Computed values

BN (F-43m), in shear on (111) along [-1-12], other stresses relaxed by RPBE → true shear stress (at 21% shear strain) 76.3 GPa, true shear stress (at 23.8% shear strain) 83.3 GPa, true shear stress (at 24.5% shear strain) 83.8 GPa, true shear stress (at 25.4% shear strain) 81.5 GPa
alpha-aluminum(III) oxide (R-3c), interstitial palladium by DD-RSH-CAM (remark: a lower state may be missing; this method missed its lab check on levels) → emission width at 300 K (electron capture at charge +2) 0.92 eV
bare Mo(110), HfCl4 adsorbed on a full inhibitor layer of (dimethylamino)trimethylsilane (bound by SiMe3(NMe2) → SiC5H14N* + ½ H2; 2.0 per nm²), 1.54 nm² cell by r2SCAN+rVV10 (remark: not checked against measurements; it binds more strongly between the inhibitors) → molecular adsorption energy (negative if bound) -0.46 eV
dissociative ionization of gas-phase GaBrI by electron impact to give GaBr⁺ + I + 2e⁻ by ωB97M-V//ωB97X-D3(BJ) (remark: not checked against measurements) → thermochemical threshold energy at 0 K 10.41 eV
wurtzite AlN with Mg on 16.7% of the cation sites and Ta on 8.33% of the cation sites, (0001) film at -1% biaxial strain, one quasi-random Al36Mg8Ta4N48 cell, single domain by LDA (remark: not checked against measurements) → piezoelectric constant e33 1.73 C/m², piezoelectric constant e31 -0.68 C/m², piezoelectric constant e15 -0.39 C/m², piezoelectric constant e31,f of a clamped film -1.37 C/m²
one Ga atom on free-standing pristine monolayer 1T-HfSe2 by rev-vdW-DF2 on r2SCAN+rVV10 geometries (remark: the same calculation in r2SCAN+rVV10 missed its lab check; may not be converged) → energy relative to the free atom (at the transition state for passing through) 1.03 eV
reaction Ru(EtCp)* + O* → Ru(cyclo[C(CH2CH3)CCHCHCH])* + OH* on Ru(10-15) by RPBE//rev-vdW-DF2 (remark: this method puts whole depositions too far uphill) → reaction energy (each species adsorbed separately) 0.70 eV
NH3 attack on a GeH2(SiH3)-SiH3 cluster representing SiGe with Ge–Si bond rupture in aqueous medium, direct reaction in 1 M etchant without forming an adduct, 3 extra explicit solvent waters by PBE0-D3(BJ)/SMD//B3LYP-D4 (remark: this method missed its lab check; the change with temperature is unreliable; ωB97M-V's barriers for Ge and SiGe are far above those from measured etch rates) → log10 of the Eyring rate per bond in s⁻¹ (80 °C, 1 mol/L of etchant) -13.6
gas-phase elimination of an atomic fluorine anion from CoH2F⁻ to leave CoH2 by ωB97M-V//ωB97X-D3(BJ) (remark: not checked against measurements; a structure keeps a stray imaginary mode) → dissociation energy at 0 K 3.06 eV
B3 aluminum monophosphide, phosphorus-site sulfur, q = +1, n_def = 1 × 10²⁰ cm⁻³, no scattering by free carriers by PBEsol (partly with r2SCAN force constants) + T-matrix and Boltzmann transport (remark: the same calculation in r2SCAN missed its lab check on dopants that give free carriers; the defect's scattering is probably a little low) → lattice thermal conductivity at 300 K (free paths limited by boundaries to 20 nm) 11.5 W/(m K), lattice thermal conductivity at 300 K (free paths limited by boundaries to 100 nm) 27.0 W/(m K), lattice thermal conductivity at 300 K (free paths limited by boundaries to 1000 nm) 53.7 W/(m K)
polar orthorhombic (Pca21) ZrO2 with Ce on 6.25% of the cation sites, (111) film at -3% biaxial strain, one quasi-random Zr30Ce2O64 cell, single domain, axis 1 the long one and 3 along the polarization as counted from fluorite by LDA (remark: not checked against measurements) → piezoelectric constant d33,f of a clamped film (along its normal) -6.24 pm/V
a parallel bilayer of GaSe-type AlS on H-MoTe2 in AbA BccB stacking, sites lettered from the bottom, anions in capitals, strained to a common lattice by rev-vdW-DF2 (remark: not checked against measurements; sensitive to the choice of valence shells) → interlayer spacing between the facing atomic planes 3.329 Å
gas-phase elimination of an atomic oxygen anion from OsOF⁻ to leave OsF by ωB97M-V//ωB97X-D3(BJ) (remark: not checked against measurements; includes a large, rough spin-orbit shift) → dissociation energy at 0 K 7.03 eV
a-In–Ga–Zn–O with cation ratio In:Ga:Zn = 2:1:1, In atom (bonded to 5 O; 3.04 Å from the defect) at an O vacancy holding one H (charge -1; as H on metal; the missing O was bonded to 1 In and 2 Ga; nearest metals Ga at 1.8 Å, In at 2.1 Å, Ga at 2.7 Å, In at 3.2 Å and Zn at 3.3 Å) by HSE06 on r2SCAN geometries (remark: such values missed their lab check, which had only other elements; a learned potential made the glass; it may ionize in a larger cell; metals trap two of the electrons, and in HSE06 such forms are almost never as stable as charge +1; includes a lasting rearrangement of the glass) → quadrupole coupling C_Q of ¹¹⁵In 241 MHz
bare amorphous InGaZnO4, C atom (bonded to 3 H and C; 0.5 Å above the adsorbate-free surface's top heavy atom; one of 3 alike) of intact adsorbed Si(OEt)4, coverage 0.86 per nm² by r2SCAN+rVV10 (remark: one small patch, and a learned potential made the glass; at best metastable, as a reacted form is lower) → shortest bond length C-H 1.09 Å, longest bond length C-H 1.10 Å, bond length C-C 1.51 Å
gas-phase dissociative electron attachment e⁻ + GeMe(SiH3) → Ge(SiH3) + CH3⁻ by B2GP-PLYP-D3(BJ)//ωB97X-D3(BJ) (remark: not checked against measurements) → thermochemical threshold energy at 0 K 2.66 eV